DFT results

formula & case & method & remark & a lattice parameter [Å] & b-axis lattice parameter [Å] & c-axis lattice constant [Å] \\
\hline
polar o-HfO$_2$ with 9.38% of the cations replaced by Ti & zero stress, one Hf$_{29}$Ti$_3$O$_{64}$ special quasirandom structure (SQS) & hybrid DFT (HSE06) & not checked against measurements & 5.261 & 5.003 & 5.046 \\